Relaxed structures from a DFT study of Sr on Hf's site next to a vacancy of O in HfO2 (Pca21)

They can include metastable forms and reference structures, such as a clean host or a free molecule. Learned potentials proposed many of the starting structures, and made any amorphous part.

A periodic cell (Hf47O95Sr), relaxed in HSE06:
143
Lattice="-5.245 -10.0681 5.0615 -5.245 5.0341 -10.1229 5.245 -5.0341 -10.1229" pbc="T T T"
Hf -0.167 -1.159 -17.716
O -1.413 -4.845 -16.457
O -1.396 0.21 -16.413
O -0.712 -2.173 -15.894
Hf -2.419 -6.214 -15.177
Hf 0.169 -3.859 -15.192
Hf -2.44 -1.176 -15.174
O -3.859 -5.241 -13.926
O -1.213 -4.815 -13.909
O -3.828 -0.184 -13.92
O -1.21 0.192 -13.903
O -1.897 -7.206 -13.382
O -4.546 -2.874 -13.386
O 0.708 -2.853 -13.381
O -1.927 -2.164 -13.354
O -4.48 -7.832 -13.067
Hf -0.176 -6.2 -12.662
Hf 2.447 -3.875 -12.7
Hf -0.177 -1.17 -12.65
Hf -2.813 -8.891 -12.624
Hf -5.429 -6.181 -12.591
Hf -2.793 -3.864 -12.648
Hf -2.796 1.186 -12.629
O 3.722 -4.965 -11.484
O -1.402 -9.875 -11.378
O -4.031 -5.21 -11.369
O 1.17 -5.174 -11.398
O -1.427 -4.839 -11.385
O -4.033 -0.192 -11.388
O -1.423 0.186 -11.377
O -4.033 -10.271 -11.332
O 2.083 -2.847 -10.867
O -5.943 -2.181 -10.869
O -5.959 -7.175 -10.791
O -0.701 -7.176 -10.842
O -3.325 -2.858 -10.845
O -0.669 -2.169 -10.84
O -3.306 2.141 -10.795
O -3.278 -7.938 -10.709
Hf 0.179 -8.855 -10.181
Hf -2.471 -11.238 -10.113
Hf -5.071 -8.879 -10.106
Hf -2.459 -6.208 -10.103
Hf 2.785 -6.214 -10.116
Hf -5.078 -3.852 -10.098
Hf 0.163 -3.87 -10.123
Hf -2.456 -1.175 -10.119
Hf -5.069 1.183 -10.108
O -1.229 -9.803 -8.873
O 1.354 -5.233 -8.864
O -6.46 -4.849 -8.853
O -1.209 -4.835 -8.859
O -3.838 -0.208 -8.858
O -6.461 0.173 -8.867
O -1.234 0.187 -8.851
O -3.829 -10.264 -8.806
O -3.841 -5.225 -8.848
O 3.887 -4.958 -8.769
O 0.79 -2.791 -8.389
O -7.136 -2.183 -8.359
O -1.866 -12.235 -8.291
O 0.703 -7.909 -8.334
O 3.339 -7.278 -8.322
O -7.165 -7.201 -8.296
O -1.935 -7.189 -8.272
O -4.524 -2.869 -8.306
O -1.899 -2.191 -8.321
O -4.549 2.152 -8.285
O -4.534 -7.915 -8.246
Hf -0.112 -11.129 -7.788
Hf -2.815 -8.888 -7.557
Hf 2.458 -8.889 -7.584
Hf -5.426 -6.192 -7.582
Hf -0.175 -6.228 -7.596
Hf -8.043 -3.857 -7.566
Hf -2.785 -3.872 -7.579
Hf 2.463 -3.9 -7.612
Hf -5.412 -1.179 -7.592
Hf -0.194 -1.173 -7.574
Hf -2.802 1.18 -7.593
O 1.15 -10.274 -6.353
O -9.162 -5.322 -6.393
O -4.092 -10.225 -6.285
O -1.399 -10.249 -6.304
O -4.006 -5.248 -6.324
O 1.227 -5.235 -6.333
O -1.386 -4.874 -6.327
O -6.608 -4.801 -6.32
O -4.027 -0.182 -6.333
O -1.408 0.191 -6.329
O -8.494 -2.744 -5.889
O 1.912 -7.914 -5.77
O -0.738 -7.302 -5.824
O -5.96 -7.171 -5.777
O -3.311 -2.881 -5.786
O 1.921 -2.846 -5.821
O -0.706 -2.19 -5.809
O -5.891 -2.138 -5.761
O -3.315 2.166 -5.758
O -3.302 -7.95 -5.728
Sr 0.006 -13.741 -5.05
Hf -7.746 -6.155 -5.054
Hf -2.45 -6.211 -5.058
Hf -5.071 -3.861 -5.057
Hf 0.191 -3.853 -5.056
Hf -2.451 -1.186 -5.06
Hf 0.172 -8.923 -5.033
Hf -5.141 -8.838 -5.038
Hf -2.661 -11.171 -4.946
O -1.286 -9.855 -3.797
O -3.83 -5.217 -3.811
O -1.197 -4.862 -3.818
O -6.463 -4.84 -3.797
O -3.851 -0.209 -3.811
O -1.223 0.188 -3.821
O -3.907 -10.201 -3.739
O -9.071 -5.256 -3.716
O -1.798 -12.31 -3.419
O 0.719 -2.854 -3.262
O -1.896 -2.199 -3.295
O -4.548 -7.867 -3.235
O -7.152 -7.216 -3.23
O -1.919 -7.18 -3.235
O -4.536 -2.866 -3.239
Hf -2.781 -3.858 -2.55
Hf -2.807 -8.839 -2.49
Hf -5.434 -6.186 -2.523
Hf -0.153 -6.198 -2.536
Hf -0.158 -1.155 -2.5
O -4.045 -10.245 -1.262
O -4.019 -5.215 -1.287
O -1.391 -4.84 -1.283
O -1.434 -9.871 -1.248
O -3.332 -2.855 -0.752
O -3.337 -7.883 -0.698
O -5.939 -7.167 -0.673
O -0.696 -2.18 -0.71
Hf -2.477 -11.233 0.028
Hf -5.092 -8.894 0.007
Hf -2.411 -6.205 -0.02
O -3.857 -10.217 1.239
O -3.837 -5.21 1.216
O -4.579 -7.89 1.868

A periodic cell (Hf47O95Sr, charge -1, net moment 1 μB), relaxed in HSE06:
143
Lattice="-5.245 -10.0681 5.0615 -5.245 5.0341 -10.1229 5.245 -5.0341 -10.1229" pbc="T T T"
Hf -0.168 -1.16 -17.719
O -1.41 -4.844 -16.453
O -1.394 0.21 -16.412
O -0.706 -2.168 -15.887
Hf -2.429 -6.208 -15.177
Hf 0.171 -3.858 -15.185
Hf -2.442 -1.171 -15.173
O -3.848 -5.23 -13.918
O -1.21 -4.82 -13.905
O -3.831 -0.184 -13.915
O -1.215 0.196 -13.902
O -1.9 -7.211 -13.379
O -4.544 -2.87 -13.37
O 0.699 -2.859 -13.371
O -1.928 -2.163 -13.354
O -4.482 -7.845 -13.062
Hf -0.178 -6.207 -12.654
Hf 2.446 -3.872 -12.674
Hf -0.176 -1.168 -12.652
Hf -2.812 -8.901 -12.627
Hf -5.428 -6.188 -12.608
Hf -2.794 -3.863 -12.646
Hf -2.798 1.186 -12.628
O 3.711 -4.984 -11.478
O -1.397 -9.882 -11.384
O -4.031 -5.216 -11.369
O 1.164 -5.187 -11.39
O -1.428 -4.846 -11.383
O -4.032 -0.196 -11.384
O -1.414 0.186 -11.38
O -4.031 -10.273 -11.341
O -5.943 -2.179 -10.861
O -5.955 -7.172 -10.788
O -0.7 -7.192 -10.833
O -3.323 -2.862 -10.835
O 2.018 -2.858 -10.84
O -0.682 -2.168 -10.839
O -3.306 2.133 -10.79
O -3.272 -7.946 -10.703
Hf 0.174 -8.885 -10.15
Hf -2.466 -11.234 -10.116
Hf -5.074 -8.879 -10.112
Hf -2.456 -6.21 -10.102
Hf 2.779 -6.225 -10.105
Hf -5.079 -3.856 -10.103
Hf 0.165 -3.864 -10.118
Hf -2.451 -1.174 -10.118
Hf -5.071 1.176 -10.102
O -1.234 -9.835 -8.874
O 1.352 -5.242 -8.861
O -6.461 -4.851 -8.855
O -1.219 -4.834 -8.857
O -3.831 -0.207 -8.852
O -6.457 0.166 -8.86
O -1.215 0.183 -8.857
O -3.844 -10.262 -8.825
O -3.842 -5.224 -8.848
O 3.884 -4.959 -8.767
O -7.13 -2.19 -8.353
O -1.909 -12.222 -8.287
O -4.558 -7.904 -8.263
O 0.696 -7.908 -8.317
O 3.34 -7.285 -8.317
O -7.177 -7.194 -8.289
O -1.928 -7.178 -8.267
O -4.527 -2.868 -8.305
O 0.745 -2.841 -8.338
O -1.905 -2.182 -8.315
O -4.548 2.148 -8.281
Hf -0.163 -11.181 -7.677
Hf -2.811 -8.88 -7.585
Hf 2.448 -8.903 -7.582
Hf -5.426 -6.195 -7.578
Hf -0.169 -6.214 -7.589
Hf -8.05 -3.861 -7.572
Hf -2.786 -3.866 -7.583
Hf 2.462 -3.891 -7.609
Hf -5.41 -1.181 -7.586
Hf -0.174 -1.177 -7.586
Hf -2.795 1.179 -7.589
O -9.16 -5.331 -6.4
O -4.064 -10.236 -6.308
O 1.168 -10.249 -6.332
O -1.429 -9.959 -6.34
O -4.009 -5.234 -6.323
O 1.23 -5.227 -6.327
O -6.608 -4.803 -6.319
O -1.388 -4.849 -6.326
O -4.023 -0.183 -6.328
O -1.403 0.187 -6.333
O -8.468 -2.752 -5.895
O -3.318 -7.914 -5.751
O 1.918 -7.901 -5.769
O -5.959 -7.183 -5.774
O -0.708 -7.227 -5.781
O -3.309 -2.874 -5.783
O 1.925 -2.853 -5.795
O -0.696 -2.176 -5.797
O -5.884 -2.132 -5.753
O -3.316 2.163 -5.757
Sr 0.003 -13.731 -5.066
Hf -5.109 -8.857 -5.051
Hf -7.741 -6.161 -5.058
Hf -2.446 -6.206 -5.06
Hf -5.071 -3.858 -5.055
Hf 0.186 -3.85 -5.053
Hf -2.446 -1.18 -5.058
Hf -2.54 -11.175 -5.036
Hf 0.168 -8.903 -5.047
O -3.856 -10.239 -3.78
O -1.252 -9.859 -3.801
O -3.831 -5.22 -3.803
O -1.203 -4.855 -3.807
O -6.458 -4.846 -3.799
O -3.845 -0.205 -3.801
O -1.223 0.197 -3.816
O -9.06 -5.27 -3.714
O -1.842 -12.292 -3.363
O -1.901 -2.2 -3.289
O -4.543 -7.889 -3.243
O -7.149 -7.22 -3.231
O -1.921 -7.19 -3.24
O -4.536 -2.868 -3.235
O 0.709 -2.861 -3.246
Hf -2.8 -8.868 -2.514
Hf -5.43 -6.201 -2.527
Hf -0.162 -6.203 -2.531
Hf -2.785 -3.86 -2.539
Hf -0.163 -1.156 -2.499
O -4.035 -10.249 -1.278
O -1.426 -9.869 -1.255
O -4.025 -5.227 -1.275
O -1.4 -4.848 -1.273
O -3.333 -7.891 -0.713
O -5.95 -7.187 -0.694
O -3.334 -2.87 -0.737
O -0.696 -2.189 -0.706
Hf -2.469 -11.235 0.023
Hf -5.084 -8.894 0.002
Hf -2.43 -6.212 -0.004
O -3.86 -10.232 1.229
O -3.838 -5.225 1.247
O -4.571 -7.896 1.838

A periodic cell (Hf47O95Sr, charge -2), relaxed in HSE06:
143
Lattice="-5.245 -10.0681 5.0615 -5.245 5.0341 -10.1229 5.245 -5.0341 -10.1229" pbc="T T T"
Hf -0.17 -1.164 -17.721
O -1.4 -4.842 -16.451
O -1.397 0.204 -16.411
O -0.703 -2.169 -15.881
Hf -2.435 -6.205 -15.183
Hf 0.179 -3.859 -15.178
Hf -2.447 -1.176 -15.173
O -3.843 -5.225 -13.919
O -1.207 -4.824 -13.904
O -3.833 -0.187 -13.913
O -1.219 0.198 -13.902
O -1.904 -7.21 -13.377
O -4.544 -2.872 -13.364
O 0.693 -2.865 -13.36
O -1.929 -2.163 -13.354
O -4.484 -7.857 -13.053
Hf -0.172 -1.167 -12.655
Hf -2.812 -8.904 -12.631
Hf -5.435 -6.192 -12.635
Hf -0.176 -6.211 -12.648
Hf -2.797 -3.865 -12.647
Hf 2.456 -3.857 -12.642
Hf -2.796 1.183 -12.629
O 3.702 -5.009 -11.47
O -1.393 -9.881 -11.39
O -4.033 -5.223 -11.376
O 1.156 -5.198 -11.381
O -1.43 -4.849 -11.381
O -4.03 -0.203 -11.384
O -1.406 0.183 -11.383
O -4.033 -10.271 -11.35
O -5.938 -2.18 -10.855
O -5.954 -7.171 -10.792
O -0.699 -7.201 -10.827
O -3.321 -2.868 -10.831
O 1.971 -2.873 -10.82
O -0.69 -2.169 -10.838
O -3.303 2.125 -10.788
O -3.269 -7.954 -10.698
Hf -2.461 -11.227 -10.129
Hf -5.079 -8.88 -10.121
Hf 0.174 -8.908 -10.128
Hf -2.454 -6.215 -10.103
Hf 2.771 -6.236 -10.095
Hf -5.08 -3.863 -10.111
Hf 0.159 -3.864 -10.113
Hf -2.448 -1.175 -10.119
Hf -5.07 1.169 -10.102
O -1.247 -9.847 -8.87
O -3.842 -5.225 -8.851
O 1.347 -5.247 -8.856
O -6.459 -4.854 -8.855
O -1.226 -4.835 -8.853
O -6.442 0.158 -8.857
O -1.216 0.186 -8.861
O -3.858 -10.267 -8.843
O 3.879 -4.961 -8.762
O -3.826 -0.209 -8.849
O -1.94 -12.223 -8.329
O -4.569 -7.9 -8.278
O 0.693 -7.901 -8.31
O 3.343 -7.291 -8.316
O -7.181 -7.194 -8.286
O -1.929 -7.17 -8.264
O -4.527 -2.871 -8.307
O 0.722 -2.861 -8.312
O -7.128 -2.193 -8.347
O -1.906 -2.177 -8.315
O -4.547 2.144 -8.283
Hf -0.23 -11.238 -7.583
Hf -2.814 -8.881 -7.607
Hf 2.444 -8.918 -7.586
Hf -5.425 -6.199 -7.574
Hf -0.171 -6.213 -7.581
Hf -8.051 -3.862 -7.573
Hf -2.786 -3.864 -7.587
Hf 2.457 -3.889 -7.604
Hf -5.404 -1.183 -7.584
Hf -0.16 -1.17 -7.597
Hf -2.791 1.179 -7.589
O -9.155 -5.344 -6.403
O -4.04 -10.244 -6.327
O 1.195 -10.243 -6.339
O -1.432 -9.835 -6.349
O -4.01 -5.225 -6.327
O 1.228 -5.223 -6.322
O -6.605 -4.806 -6.321
O -1.391 -4.84 -6.323
O -4.017 -0.185 -6.324
O -1.398 0.188 -6.333
O -8.447 -2.767 -5.89
O -3.331 -7.892 -5.769
O 1.916 -7.898 -5.769
O -5.958 -7.192 -5.773
O -0.693 -7.201 -5.756
O -3.306 -2.867 -5.785
O 1.927 -2.859 -5.778
O -0.689 -2.169 -5.791
O -5.879 -2.129 -5.751
O -3.321 2.166 -5.766
Sr 0.006 -13.736 -5.072
Hf -2.449 -11.215 -5.091
Hf -5.083 -8.878 -5.057
Hf 0.164 -8.92 -5.061
Hf -7.735 -6.169 -5.061
Hf -2.442 -6.209 -5.059
Hf -5.068 -3.855 -5.059
Hf 0.182 -3.848 -5.05
Hf -2.44 -1.174 -5.054
O -3.854 -10.243 -3.787
O -1.255 -9.839 -3.793
O -3.829 -5.215 -3.806
O -1.202 -4.853 -3.801
O -6.454 -4.847 -3.804
O -3.833 -0.199 -3.792
O -1.215 0.196 -3.808
O -9.052 -5.283 -3.713
O -1.873 -12.282 -3.324
O -4.538 -7.885 -3.255
O -1.9 -2.205 -3.29
O -7.15 -7.22 -3.233
O -1.928 -7.187 -3.235
O -4.534 -2.865 -3.239
O 0.708 -2.867 -3.237
Hf -2.803 -8.888 -2.531
Hf -5.426 -6.205 -2.536
Hf -0.167 -6.212 -2.531
Hf -2.786 -3.863 -2.535
Hf -0.164 -1.16 -2.497
O -4.03 -10.252 -1.276
O -1.422 -9.87 -1.257
O -4.028 -5.234 -1.28
O -1.404 -4.852 -1.268
O -3.332 -7.895 -0.712
O -5.954 -7.196 -0.716
O -3.337 -2.875 -0.738
O -0.695 -2.199 -0.703
Hf -2.464 -11.236 0.019
Hf -5.079 -8.889 0.006
Hf -2.44 -6.213 0.003
O -3.857 -10.237 1.228
O -3.814 -5.203 1.236
O -4.572 -7.899 1.84

A periodic cell (Hf47O95Sr), relaxed in DD-r2SCAN (21.2% exact exchange):
143
Lattice="-5.2256 -10.0338 5.043 -5.2256 5.0169 -10.086 5.2256 -5.0169 -10.086" pbc="T T T"
Hf -0.167 -1.153 -17.656
O -1.4 -4.825 -16.397
O -1.384 0.211 -16.356
O -0.704 -2.16 -15.824
Hf -2.41 -6.192 -15.122
Hf 0.167 -3.849 -15.136
Hf -2.433 -1.175 -15.12
O -3.856 -5.238 -13.874
O -1.217 -4.795 -13.859
O -3.822 -0.193 -13.87
O -1.214 0.195 -13.855
O -1.9 -7.175 -13.317
O -4.538 -2.877 -13.325
O 0.697 -2.854 -13.319
O -1.928 -2.152 -13.293
O -4.478 -7.822 -12.999
Hf 2.437 -3.866 -12.654
Hf -2.803 -8.867 -12.581
Hf -0.176 -6.18 -12.614
Hf -2.784 -3.856 -12.602
Hf -0.178 -1.166 -12.605
Hf -2.785 1.177 -12.584
Hf -5.409 -6.161 -12.542
O 1.172 -5.164 -11.356
O 3.71 -4.951 -11.445
O -4.011 -10.245 -11.295
O -1.389 -9.837 -11.338
O -4.009 -5.201 -11.327
O -1.415 -4.819 -11.344
O -4.01 -0.199 -11.347
O -1.41 0.189 -11.336
O -0.692 -7.145 -10.787
O -3.307 -2.858 -10.793
O 2.083 -2.848 -10.814
O -5.915 -2.168 -10.816
O -0.661 -2.156 -10.788
O -3.259 -7.921 -10.657
O -5.931 -7.144 -10.734
O -3.288 2.125 -10.744
Hf -2.464 -11.199 -10.077
Hf -5.052 -8.853 -10.072
Hf 0.177 -8.83 -10.143
Hf -2.45 -6.188 -10.066
Hf 2.773 -6.193 -10.08
Hf 0.162 -3.861 -10.087
Hf -5.061 -3.844 -10.06
Hf -2.448 -1.172 -10.082
Hf -5.051 1.174 -10.071
O -3.824 -10.237 -8.777
O -1.234 -9.767 -8.839
O -3.835 -5.215 -8.816
O 1.342 -5.223 -8.832
O -6.445 -4.829 -8.82
O -1.212 -4.815 -8.827
O -3.832 -0.216 -8.826
O -6.445 0.177 -8.834
O -1.238 0.19 -8.819
O 3.868 -4.937 -8.743
O -1.868 -12.189 -8.25
O 0.693 -7.894 -8.289
O -7.147 -7.171 -8.252
O 3.319 -7.246 -8.276
O -4.515 -2.869 -8.263
O 0.781 -2.79 -8.347
O -7.118 -2.168 -8.314
O -1.899 -2.179 -8.278
O -4.525 -7.898 -8.204
O -1.935 -7.159 -8.228
O -4.539 2.137 -8.243
Hf -0.115 -11.096 -7.76
Hf 2.45 -8.864 -7.557
Hf -5.406 -6.173 -7.554
Hf -0.174 -6.208 -7.568
Hf -2.774 -3.864 -7.551
Hf 2.453 -3.89 -7.583
Hf -5.392 -1.175 -7.563
Hf -2.792 1.172 -7.565
Hf -2.805 -8.863 -7.53
Hf -8.012 -3.849 -7.536
Hf -0.194 -1.169 -7.546
O -9.126 -5.309 -6.369
O 1.155 -10.257 -6.329
O -4.07 -10.199 -6.265
O -1.385 -10.208 -6.277
O -3.984 -5.239 -6.301
O 1.229 -5.226 -6.31
O -1.373 -4.855 -6.304
O -6.576 -4.784 -6.298
O -4.004 -0.189 -6.311
O -1.395 0.196 -6.307
O -0.73 -7.272 -5.79
O -3.292 -2.882 -5.752
O -8.442 -2.756 -5.845
O 1.919 -2.846 -5.788
O -0.698 -2.177 -5.777
O -3.284 -7.934 -5.694
O 1.91 -7.902 -5.735
O -5.932 -7.142 -5.742
O -5.859 -2.123 -5.725
O -3.297 2.148 -5.723
Sr -0.006 -13.677 -5.042
Hf 0.168 -8.901 -5.017
Hf -5.123 -8.812 -5.02
Hf -2.442 -6.192 -5.039
Hf -7.72 -6.134 -5.034
Hf -5.053 -3.852 -5.038
Hf 0.187 -3.846 -5.037
Hf -2.443 -1.182 -5.043
Hf -2.653 -11.133 -4.928
O -1.29 -9.819 -3.781
O -3.824 -5.208 -3.797
O -6.447 -4.819 -3.784
O -1.201 -4.844 -3.804
O -3.845 -0.217 -3.797
O -1.227 0.19 -3.809
O -3.901 -10.173 -3.727
O -9.047 -5.241 -3.708
O -1.797 -12.263 -3.394
O -1.896 -2.188 -3.273
O -4.539 -7.85 -3.209
O -7.133 -7.184 -3.202
O -1.92 -7.151 -3.209
O -4.528 -2.867 -3.212
O 0.709 -2.855 -3.238
Hf -2.797 -8.814 -2.48
Hf -5.412 -6.164 -2.514
Hf -0.152 -6.18 -2.526
Hf -2.77 -3.85 -2.541
Hf -0.158 -1.152 -2.491
O -4.023 -10.218 -1.258
O -3.995 -5.207 -1.282
O -1.378 -4.821 -1.279
O -1.421 -9.834 -1.243
O -3.319 -7.867 -0.679
O -5.909 -7.135 -0.653
O -3.314 -2.857 -0.737
O -0.689 -2.17 -0.695
Hf -2.47 -11.195 0.03
Hf -5.075 -8.868 0.008
Hf -2.404 -6.184 -0.02
O -3.852 -10.19 1.236
O -3.829 -5.199 1.209
O -4.571 -7.875 1.884

A periodic cell (Hf47O95Sr, charge -1, net moment 1 μB), relaxed in DD-r2SCAN (21.2% exact exchange):
143
Lattice="-5.2256 -10.0338 5.043 -5.2256 5.0169 -10.086 5.2256 -5.0169 -10.086" pbc="T T T"
Hf -0.169 -1.154 -17.659
O -1.398 -4.823 -16.396
O -1.383 0.213 -16.358
O -0.699 -2.155 -15.82
Hf -2.422 -6.185 -15.123
Hf 0.168 -3.848 -15.133
Hf -2.435 -1.166 -15.121
O -3.845 -5.223 -13.868
O -1.215 -4.799 -13.858
O -3.826 -0.191 -13.868
O -1.22 0.201 -13.856
O -1.904 -7.179 -13.319
O -4.536 -2.87 -13.311
O 0.686 -2.859 -13.313
O -1.929 -2.149 -13.296
O -4.479 -7.833 -12.995
Hf -2.801 -8.875 -12.584
Hf -5.408 -6.166 -12.561
Hf -0.179 -6.186 -12.609
Hf -2.785 -3.854 -12.602
Hf 2.433 -3.864 -12.632
Hf -0.177 -1.163 -12.61
Hf -2.788 1.179 -12.585
O 1.164 -5.177 -11.351
O 3.698 -4.966 -11.441
O -4.009 -10.245 -11.305
O -1.386 -9.844 -11.346
O -4.009 -5.205 -11.329
O -1.416 -4.825 -11.344
O -4.011 -0.202 -11.346
O -1.402 0.19 -11.342
O -0.692 -7.161 -10.782
O -3.306 -2.861 -10.786
O 2.014 -2.858 -10.791
O -5.916 -2.166 -10.811
O -0.675 -2.154 -10.79
O -3.254 -7.928 -10.653
O -5.929 -7.139 -10.735
O -3.289 2.119 -10.742
Hf -2.459 -11.195 -10.082
Hf -5.056 -8.852 -10.08
Hf 0.171 -8.859 -10.114
Hf -2.448 -6.188 -10.067
Hf 2.766 -6.203 -10.072
Hf 0.163 -3.853 -10.085
Hf -5.063 -3.845 -10.067
Hf -2.444 -1.169 -10.084
Hf -5.054 1.169 -10.069
O -3.84 -10.234 -8.799
O -1.24 -9.799 -8.844
O -3.836 -5.213 -8.818
O 1.339 -5.231 -8.832
O -6.447 -4.829 -8.825
O -1.222 -4.813 -8.828
O -3.826 -0.213 -8.823
O -6.442 0.171 -8.831
O -1.22 0.187 -8.828
O 3.863 -4.939 -8.742
O 0.685 -7.89 -8.276
O 3.319 -7.253 -8.276
O -4.518 -2.867 -8.265
O 0.735 -2.839 -8.298
O -7.112 -2.176 -8.312
O -1.906 -2.168 -8.276
O -1.912 -12.175 -8.248
O -4.549 -7.885 -8.225
O -7.159 -7.163 -8.248
O -1.929 -7.147 -8.226
O -4.539 2.133 -8.242
Hf -0.167 -11.145 -7.647
Hf -2.802 -8.853 -7.562
Hf 2.438 -8.877 -7.557
Hf -5.407 -6.173 -7.552
Hf -0.169 -6.192 -7.563
Hf -2.776 -3.856 -7.558
Hf 2.452 -3.879 -7.584
Hf -5.391 -1.176 -7.561
Hf -0.174 -1.171 -7.562
Hf -2.785 1.172 -7.564
Hf -8.021 -3.85 -7.545
O -9.125 -5.318 -6.379
O -4.042 -10.208 -6.291
O 1.172 -10.224 -6.309
O -1.417 -9.915 -6.318
O -3.989 -5.223 -6.303
O 1.231 -5.216 -6.307
O -6.578 -4.784 -6.3
O -1.377 -4.828 -6.306
O -4.001 -0.189 -6.309
O -1.391 0.191 -6.314
O -8.425 -2.757 -5.859
O -3.292 -2.873 -5.752
O 1.922 -2.851 -5.765
O -0.689 -2.162 -5.767
O -3.301 -7.895 -5.721
O 1.915 -7.884 -5.737
O -5.932 -7.152 -5.743
O -0.699 -7.195 -5.748
O -5.856 -2.117 -5.721
O -3.299 2.146 -5.726
Sr -0.004 -13.675 -5.054
Hf -2.53 -11.136 -5.024
Hf 0.165 -8.876 -5.032
Hf -5.092 -8.831 -5.037
Hf -2.439 -6.184 -5.044
Hf -7.715 -6.14 -5.041
Hf -5.055 -3.847 -5.039
Hf 0.183 -3.841 -5.037
Hf -2.439 -1.175 -5.044
O -3.849 -10.212 -3.771
O -1.255 -9.822 -3.79
O -3.825 -5.21 -3.791
O -6.442 -4.825 -3.788
O -1.207 -4.834 -3.795
O -3.841 -0.213 -3.791
O -1.229 0.201 -3.807
O -9.036 -5.256 -3.708
O -1.839 -12.245 -3.345
O -1.902 -2.187 -3.27
O -4.534 -7.871 -3.221
O -7.13 -7.189 -3.208
O -1.921 -7.16 -3.218
O -4.528 -2.867 -3.213
O 0.699 -2.86 -3.225
Hf -2.791 -8.841 -2.508
Hf -5.409 -6.178 -2.521
Hf -0.162 -6.181 -2.525
Hf -2.775 -3.85 -2.532
Hf -0.164 -1.152 -2.493
O -4.014 -10.221 -1.277
O -1.414 -9.832 -1.253
O -4.003 -5.217 -1.273
O -1.389 -4.827 -1.271
O -3.316 -7.873 -0.7
O -5.923 -7.155 -0.681
O -3.317 -2.87 -0.725
O -0.69 -2.177 -0.695
Hf -2.463 -11.195 0.022
Hf -5.067 -8.866 0
Hf -2.424 -6.19 -0.006
O -3.856 -10.205 1.224
O -3.832 -5.213 1.239
O -4.562 -7.878 1.844
